DFT results

Al2GaAs3 [P3m1]
functional: PBE
computed smallest direct gap: 1.083 eV

HfSiN2O [Cc]
functional: HSE06@PBE
computed smallest direct gap: 5.024 eV

beta-MoSi2 [P6222], +2.4% uniaxial strain along [1-100]
functional: HSEsol
computed smallest direct gap: 0.957 eV

BiSbTe3, sheet, under an in-plane biaxial strain of -3%
functional: HSE06@PBE
computed smallest direct gap: 1.378 eV